Computed values

compound & symmetry & system & method & remark & top zone-centre optical mode [cm⁻¹] \\
\hline
Ga₂TeS & #186 & (0001) in-plane biaxial strain of +1.6% & r2SCAN+D3(BJ) & without LO-TO splitting & 303 \\
Ca3MgPAsI2 & Pm & - & DFT (PBEsol) & without LO-TO splitting & 296 \\